DFT results

When the (001) surface of Rh2MoO6 (P42/mnm) (9.0 Å film) is calculated with HSE06 (remark: doubtful: it includes the strain energy of another functional's geometry), the γ_surf is 1.52 J/m2.

We ran r²SCAN on the (001) surface of Ca2CdSb2 (Pnma) (8.7 Å film) and found that its γ_surf is 0.62 J/m2.

We ran r2SCAN+SOC on the (001) surface of PtBiSe (P213) (12.9 Å film) (remark: doubtful: it includes the strain energy of another functional's geometry) and found that its γ_surf is 0.42 J/m2.

When the (010) surface of Hf3Pd2NiGaAl2 (Amm2) (12.2 Å film) is calculated with GGA-PBEsol, the γ_surf is 2.21 J/m2.

When a (11-20) slab of CuIrS2 (R-3m) (7.1 Å slab) is calculated with r2SCAN+SOC, the γ_surf is 1.03 J/m2.

We ran r2SCAN+rVV10 on the (10-10) surface of CoPdSb2 (P-3m1) (10.3 Å film) and found that its γ_surf is 1.15 J/m2.

When the (001) surface of ScIrGa (Pnma) (3.7 Å film) is calculated with r²SCAN, the γ_surf is 1.62 J/m2.

When a (11-20) slab of ZnInAsTe (R3m) (4.3 Å slab) is calculated with GGA-PBEsol, the γ_surf is 0.37 J/m2.

When the (110) surface of Au5CuBi4 (I4) (12.1 Å film) is calculated with MACE-MPA-0 (machine-learned potential), the γ_surf is 0.32 J/m2.

When a (100) slab of TaNbPd (P4/nmm) (6.5 Å slab) is calculated with HSE06 (remark: doubtful: it includes the strain energy of another functional's geometry), the γ_surf is 2.75 J/m2.

We ran r²SCAN on a (0001) slab of Ru3Co (P63/mmc) (4.2 Å slab) (remark: doubtful) and found that its γ_surf is 2.44 J/m2.

We ran HSE06 on a (11-20) slab of Sc4SnBiN2 (P-6m2) (8.3 Å slab) (remark: doubtful: it includes the strain energy of another functional's geometry) and found that its γ_surf is 1.25 J/m2.